Simulation summary

Task: estimate the DFT-r2SCAN result for a-Si₀.₆₆B₀.₂₉Ca₀.₀₅O₁.₈₀₅ (remark: a learned potential made the glass).
Answer: DC dielectric constant 3.87

Task: estimate the DFT-r2SCAN result for amorphous Al57Si43 oxynitride with 49% N (remark: a learned potential made the glass).
Answer: DC dielectric constant 9.00